Computed values

## the reaction cyclo[CH(SiI)CHCHCHCH]* → cyclo[CH(Si)CHCHCHCH]* + I* on Si-terminated CoSi2(111)
rev-vdW-DF2 results
I-Si distance in the transition state (breaking bond): 3.34 Å
magnitude of the transition state's imaginary frequency (rigid slab): 8 cm-1
net Bader charge on the adsorbate in the transition state: -0.03 e
zero-point correction to the forward barrier: -0.03 eV